crystal	space group	theory	average DOS within approximately ±0.2 eV of the Fermi level [states/eV per atom]
RuNi2Ga3	P4/mmm	HSE06	0.256